Crystal & System & Theory & Remark & ²⁹Si principal hyperfine coupling constant (smallest in magnitude) [MHz] & Median-magnitude eigenvalue of A(²⁹Si) [MHz] & ²⁹Si HF tensor principal value A$_{ii}$ (largest in magnitude) [MHz] \\
\hline
4H-silicon carbide & Al–Al complex (Al$_{Si}$–Al$_{Si}$), 4H polytype, charge 0, spin 1, on the quasi-cubic site of Si and the quasi-cubic site of Si, about Cs symmetry, nucleus: Si with 4 C at 1.86 to 1.89 Å, 3.57 Å from the atom with the most spin, mean of 2 alike & HSE06 & the ground state is unsure; probably depends on the cell's size; the isotropic part lacks core polarization & 7.83 & 8.78 & 8.93 \\
β-silicon nitride & Ge–Hf complex (Ge$_{Si}$–Hf$_{Si}$), charge -1, spin 1/2, about C1 symmetry, nucleus: Si with 4 N at 1.65 to 1.75 Å, 3.06 Å from the atom with the most spin & HSE06 & this charge is never the stable one; the isotropic part lacks core polarization & -58.0 & -58.3 & -67.0 \\